Simulation summary

With r2SCAN+D3(BJ), we obtain for Sb2Se2Te [R3m] a computed band-gap energy of 0.31 eV.
Calculations on RuRh2Al3 [P-3m1] with DFT (PBE) yield a ħω_p,c of 4.714 eV, a (ρλ)_avg over directions of 15.54 10⁻¹⁶ Ω m², a product of resistivity and electron mean free path in the ab plane of 14.47 10⁻¹⁶ Ω m², a (ρλ)_c of 18.22 10⁻¹⁶ Ω m², a ΔE$_{mix}$ vs. Pm-3m RuAl and Pm-3m RhAl of -51.46 meV/atom and a ν (Hill average) of 0.256.
Calculations on the neutral hafnium vacancy (next to 2 C and 4 N) in tetragonal Hf$_4$CN$_3$ [I4/mmm, tetragonal] (32-atom cell, from the pure elements) with DFT (r2SCAN) yield an E$_f$ of 3.59 eV.
With DFT (PBE), we obtain for a (001)-oriented film of YbSi (about 8 Å thick) a computed band-gap energy of 0.00 eV.
Calculations on orthorhombic MgSiN$_2$(0 1 0) (16.2 Å film) with PET-MAD-S 1.6+D3(BJ) (machine-learned potential) yield a surface energy per unit area of 2.38 J m-2.
With DFT (r2SCAN), we obtain for the (100) surface of HfO2 [P42/nmc] (5.3 Å film) an EA of 1.82 eV. In experiments on HfO2 (phase not stated), the electron affinity is 2.7 eV.
With HSE06@PBE, we obtain for the (11-20) surface of Ba2PCl [R-3m] (6.9 Å film) a VBM depth below vacuum of 3.28 eV.
With DFT (PBEsol), we obtain for tetragonal HfNi$_2$Si$_2$(1 0 0) [I4/mmm, tetragonal] (7.4 Å film) an average nearest-neighbor distance of 2.334 Å, a distance between the top and bottom atomic planes of the slab of 6.013 Å and a closest atom–atom distance of 2.210 Å.
Calculations on GaBP2 [P-4m2] with DFT (PBE) (remark: doubtful: the cell and its end members may not have kept one structure) yield a ΔE$_{mix}$ vs. F-43m GaP and F-43m BP of 233.0 meV/atom.
With DFT (PBEsol), we obtain for trigonal In$_2$GaAsSb$_2$ [P3m1, trigonal] an a-axis lattice constant of 4.412 Å and a c-axis length of 21.69 Å.
Calculations on Nb substituting for Ti in a sheet of Ti3SnS8 (1 in 9) with r2SCAN+rVV10 (remark: doubtful) yield a total magnetization of the cell of 0.500 μ_B and a maximum local spin moment of 0.175 μ_B.
With DFT (PBEsol), we obtain for an arsenic-for-selenium substitution (site 3 of 3) in a sheet of Sn$_3$SSe$_3$Te$_2$ (11.1% As) (remark: doubtful: the k-mesh, or the interpolation on it, may be too coarse) a vacuum work function of 5.37 eV.
Calculations on Sn7Ge [P-43m] with GFN1-xTB (tight binding) yield a modulus of rigidity (Hill average) of 16.56 GPa, an aggregate Young's modulus Y (VRH) of 45.54 GPa, a mixing energy relative to Sn and Ge in the Fd-3m structure of -123.5 meV/atom, a ν (Hill average) of 0.375, a theoretical Vickers hardness (H$_v$, empirical model) of 2.501 GPa and a longitudinal wave velocity of the polycrystalline aggregate of 3.794 km s⁻¹.
With HSE06@PBE, we obtain for alpha-LiAlO$_2$(11-20) (8.5 Å film) a VBM depth below vacuum of 7.20 eV.
Calculations on monoclinic TiVGe$_2$Si$_2$(1 0 0) [C2, monoclinic] (4.2 Å film) with DFT (PBEsol) yield a DOS near E$_F$ (about ±0.2 eV) of 0.595 states/eV per atom.
Calculations on PbNbO3 [Pm-3m] with DFT (PBEsol) yield a K$_0$ of 196 GPa.
With revPBE+D3(BJ), we obtain for the neutral tin vacancy (site 2 of 2) in orthorhombic Sn$_3$SiO$_8$ [Cmmm, orthorhombic] (24-atom cell) a computed largest spacing between adjacent energy levels near the Fermi level of 1.284 eV and a computed occupied-unoccupied gap of 0.000 eV.
Calculations on NiAs-type PtBi(11-20) (6.5 Å film) with DFT-LDA yield a vacuum work function of 4.79 eV.
With DFT (r2SCAN), we obtain for a germanium-for-arsenic substitution (site 2 of 2) in trigonal NbMoAs$_2$ [P-3m1, trigonal] (1 in 16) a DOS near E$_F$ (about ±0.4 eV) of 0.450 states/eV per atom.
With GFN1-xTB (tight binding), we obtain for rhombohedral Co$_6$NiPdSi$_8$ [R3, rhombohedral] an elastic Debye temperature θ$_D$ of 429.4 K.
With DFT (PBE), we obtain for orthorhombic CoNi$_3$B$_2$(1 1 0) [Fmm2, orthorhombic] (3.6 Å film) a vacuum work function of 4.65 eV.
With MACE-MPA-0 (machine-learned potential), we obtain for orthorhombic ZrHf$_3$O$_8$ [C222, orthorhombic] a K$_0$ of 162 GPa.
Calculations on monoclinic Fe$_2$GeSi [P2$_1$, monoclinic] with MACE-MPA-0 (machine-learned potential) (remark: without LO-TO splitting) yield a maximum zone-center phonon frequency (no LO-TO splitting) of 347 1/cm.
With DFT (PBE), we obtain for orthorhombic KNaTaNbO$_6$ [Pmmm, orthorhombic] (remark: doubtful: the cell and its end members may not have kept one structure) a ΔE$_{mix}$ vs. P4/m Na$_2$TaNbO$_6$ and P4/m K$_2$TaNbO$_6$ of 6.057 meV/atom.
Calculations on orthorhombic B$_3$P$_2$N [Cmc2$_1$, orthorhombic] with DFT (PBE) yield an average volume per atom of 9.6 Å³/atom.
Calculations on the neutral arsenic vacancy (next to 1 Al and 3 Ga) in trigonal Ga$_2$AlAs$_3$ [P3m1, trigonal] (24-atom cell) with DFT (PBE) yield an avg. 1NN radial relaxation around the defect (+ outward, − inward) of -0.175 Å and a maximum change in position of a host atom of 0.427 Å.
With DFT (PBEsol), we obtain for Ti substituting for Zr in rock-salt ZrN [Fm-3m] (1 in 16) an a-axis lattice constant of 4.537 Å, an average distance from the dopant site to its 6 nearest neighbors of 2.223 Å and a change in average atomic volume of -1.151 %.
Calculations on hexagonal InGaBiI [P6$_3$mc, hexagonal] with DFT (PBE) yield an a-axis lattice constant of 5.166 Å, a c-axis length of 13.04 Å, a ρ$_{calc}$ of 5.736 g/cm³, an average nearest-neighbor distance of 2.877 Å and a closest atom–atom distance of 2.828 Å.
Calculations on a freestanding sheet of γ-InSe (2 layers) with DFT-LDA yield a cleaving energy of 0.17 J m-2.
With hybrid DFT (HSE06), we obtain for the (100) surface of HfSiO4 [P-421m] (6.7 Å film) an EA of 3.83 eV.
Calculations on the (10-10) surface of Pb3S2Se [P-3m1] (14.6 Å film) with RPBE yield an EA of 3.77 eV.
Calculations on Nb substituting for Ti (site 2 of 2) in Ti2HfCN2 [Imm2] (1 in 10) with r2SCAN+rVV10 (remark: doubtful: it includes the strain energy of another functional's geometry) yield a substitutional energy of 1.22 eV.